Computed values

r²SCAN predicts that Ca_Si in 3C-SiC in F-43m, #216 (net charge: -1, unpaired electrons: 1) has a distance from Ca to C (the nearest C) of 2.22 Å, a stretching force constant between Ca and C (the nearest C) of 8.4 eV/Å², a distance from Ca to C (the 2nd to 4th nearest C) of 2.23 Å and a stretching force constant between Ca and C (the 2nd to 4th nearest C) of 9.3 eV/Å².